r²SCAN gives A15 Ta3Ge a bulk elastic modulus of 201 GPa.

r²SCAN gives YTcRu (Cmcm) a bulk elastic modulus of 177 GPa.

r²SCAN gives Be4GaO4N (Imm2) a magnetization M of 0.0 μB per atom.

strained cells' stresses (r2SCAN) gives CuAuSiTe3 (P2_1) (temperature: 600, bands: hse06, carriers: electrons, doping: 19) a longitudinal elastic constant supplied to AMSET of 88 GPa.